DFT results

monoclinic HfO2, B interstitial defect, net spin 1 μB at charge -2 and 0 μB at charge -3, in a metastable form at charge -2 by r2SCAN (remark: one charge is never the lowest (negative U); such energies were too low in their lab check) -> vertical photoionization energy for electron emission from charge state -3 1.70 eV